Compound	Symmetry	System	Theory	Remark	Result
amorphous SiO2 with 4.1 Si-CH3 per nm²	-	band of the antisymmetric C-H stretch of CH3 bonded to Si (11 modes per cell), 1.5 nm² per periodic cell	r2SCAN+rVV10	such values missed their lab check in r2SCAN+rVV10; one small patch, and a learned potential made the glass	harmonic wavenumber (intensity-weighted mean) 3134 cm-1; anharmonic wavenumber (Morse estimate) 3009 cm-1; harmonic wavenumber with D in place of H 2317 cm-1
diamond cubic silicon	No. 227	pair made of a monovacancy and a F interstitial, charge +1, Cs symmetry, local vibrational mode: the only one, mainly a stretch of Si-F	PBEsol at r2SCAN's lattice	the structure may be metastable in r2SCAN	harmonic wavenumber (64-site cell, one k-point) 652 cm-1